gas-phase dissociation SiH3CH2SiH2Me → SiH3CH2SiHCH3 + H, parent molecule: 1,3-disilabutane / B2GP-PLYP-D3(BJ)//ωB97X-D3(BJ) (remark: not checked against measurements) / dissociation energy at 0 K: 3.84 eV
Si(001)-(2×1):H surface, apart from the reacting sites, reaction SiHCl3(g) → SiHCl2* + Cl* (dissociative adsorption) at the two atoms of one dimer (bare Si and bare Si), 2.36 nm² supercell / transition-state theory on HSE06-D3(BJ)//r²SCAN+rVV10 with a ωB97M-V cluster correction (remark: r2SCAN+rVV10 missed its lab check on barriers) / common logarithm of the rate constant in s⁻¹ for the adsorbed reactant to cross the barrier at 800 °C: 10.8 / common logarithm of the rate constant in s⁻¹ for the adsorbed reactant to cross the barrier at 1000 °C: 11.0